1. barium magnesium oxide (Ba2Mg3O5) (space group Cmcm): r2SCAN atomic volume 14.4 Å³/atom
2. barium vanadium oxide (BaV13O18) (space group R-3): HSE06 calculated direct band gap 1.72 eV, density 5.31 g/cm3, formation energy ΔEcp relative to the most competing phases 3 meV per atom
3. AlTiSe3 (space group Cmc21): r2SCAN+rVV10 (remark: the magnetic order is undecided) magnetic moment 0.12 Bohr magnetons per atom
4. NiFe2O4 (space group Ima2), (031) surface: r2SCAN+U (remark: may be polar) surface formation energy 1.45 J m⁻²